A-type La₂O₃, complex of La-site Y and an O-site vacancy, charge -1, spin 1/2, on the O site with 6 La at a mean 2.73 Å, about C1 symmetry, nucleus: La with 7 O at 2.31 to 2.76 Å, 6.74 Å from the atom with the most spin / DD-PBE0 on HSE06 geometries (remark: this charge is never the stable one; the defect's images may have set the spin's place; the isotropic part lacks core polarization) / ¹³⁹La Fermi contact hyperfine coupling 17.9 MHz / anisotropic ¹³⁹La hyperfine coupling constant b (A∥ = a + 2b) -0.30 MHz